{"compound": "self-trapped holes (a peroxide at charge +2) in amorphous InGaZnO4 (cooled at 3 K/ps)", "system": "on atoms within a few Å of an O site at the top of the valence band, originally bonded to Ga at 1.86 Å, Zn at 1.88 Å, In at 2.10 Å, Zn at 2.15 Å", "method": "HSE06 (relaxed in HSE06)", "remark": "a learned potential made the glass; not checked against measurements, and a related check on crystals missed; one site in one model", "effective correlation energy U_eff [eV]": -1.02}
{"compound": "wurtzite ZnO", "space_group": "P63mc", "system": "interstitial N, charge +1, spin 1, about Cs symmetry, nucleus: O with 4 Zn at 1.93 to 1.98 Å, 2.95 Å from the atom with the most spin, mean of 2 alike", "method": "r2SCAN on HSE06 geometries", "remark": "in a test radical the isotropic part was over 25% off the all-electron value", "¹⁷O Fermi contact term [MHz]": -6.54, "¹⁷O anisotropic hfi parameter (A∥ − a)/2 [MHz]": -2.65}
{"compound": "iodine transfer from adsorbed SiFI₃ to the Si-terminated (10-11) surface of hexagonal MoSi₂ to form adsorbed SiFI₂", "method": "harmonic transition-state theory on r2SCAN+rVV10//rev-vdW-DF2", "remark": "the same calculation in rev-vdW-DF2 missed its lab check on barriers", "base-10 logarithm of the forward reaction rate constant in s⁻¹ at 200 °C": 5.8, "base-10 logarithm of the forward reaction rate constant in s⁻¹ at 300 °C": 7.0, "base-10 logarithm of the forward reaction rate constant in s⁻¹ at 400 °C": 7.8, "log10 of the probability of reaction per surface impingement from the gas at 300 °C": -4.7}
{"compound": "AlN(0001), with NH2 on three in four of the top Al atoms and NH3 on the rest", "system": "acetylacetone (enol) adsorbed, 1.00 nm² cell", "method": "transition-state theory on HSE06-D3(BJ)//r2SCAN+rVV10", "remark": "not checked against measurements; the polar slab has an unscreened field", "activation energy of non-dissociative desorption at 250 °C (Arrhenius) [eV]": 0.47, "log10 of the rate coefficient for molecular desorption in s⁻¹ at 150 °C": 11.2, "log10 of the rate coefficient for molecular desorption in s⁻¹ at 250 °C": 12.3, "log10 of the rate coefficient for molecular desorption in s⁻¹ at 350 °C": 13.0}
{"compound": "gas-phase reaction Ni(dmap)2 + NH3 → Ni(NH2)(dmap) + Hdmap", "system": "dmap: 1-dimethylamino-2-propoxo", "method": "PBE0-D3(BJ)//ωB97M-V", "remark": "not checked against measurements; the saddle lies below the separated products; a ground state's spin is unsure; the products need a change of spin; the barrier from the reactants' complex may be much higher", "one-step activation enthalpy at 298 K relative to the separated reactants [kJ/mol]": 56.3}
{"compound": "a free-standing (001) film of 6 cation layers cut from monoclinic (P21/c) Hf0.5Zr0.5O2", "system": "Hf and Zr in alternate planes, with 2 NH3 taken up on each face per 27 Å² cell", "method": "HSE06 on r2SCAN+rVV10 geometries", "remark": "not checked against measurements; sensitive to the arrangement of H; the k-mesh can miss a band edge", "surface ionization potential on the side where the vacuum level lies higher [eV]": 5.03, "ionization energy of the surface with the lower vacuum level [eV]": 4.85}
{"compound": "GaN(10-10) with coadsorbed OH (one on each surface Ga) and H (one on each surface N)", "system": "etch step *Ga + *OH + HCl(g) → *Ga-Cl + H2O(g) (HCl turning OH into H2O), in-plane cell area of 0.99 nm²", "method": "r2SCAN+rVV10", "remark": "not checked against measurements; a higher saddle may lie on the way; the saddle covers only a later part of the step; the saddle covers only part of the step", "reverse activation barrier with respect to the adsorbed final state [eV]": 0.49}
{"compound": "hydrogenated amorphous silicon-carbon alloy (a-SiC:H) with 42 at.% H (model composition Si₄₀C₄₄H₆₀)", "system": "reaction Si-CH3 + NH3 → Si-NH2 + CH4 of one molecule with one Si-CH3 bond, at a representative 1.88 Å Si–C bond, with the attacked Si coordinated by 4 C, and the leaving C by 3 H and 1 Si at 106°, 108° and 120° to that bond", "method": "PBE0-D3(BJ) on r2SCAN+rVV10 geometries", "remark": "the glass is a bond-switching model", "computed E_g (Γ point, unreacted cell without the molecule) [eV]": 4.47, "computed band gap E_g of the simulation cell (Γ point, pre-reactive complex) [eV]": 4.45, "computed transition-state band gap at Γ [eV]": 4.23, "computed E_g (supercell, Γ, product state) [eV]": 4.46}